DFT results

DFT (PBEsol) run on CuCo2MnGe2 (#164), +2.25% [1-100]/[0001] shear strain finished: magnetic moment per atom = 0.60 Bohr magnetons per atom
revPBE run on Ca2RuO4 (#64) finished: magnetic moment per atom = 0.19 Bohr magnetons per atom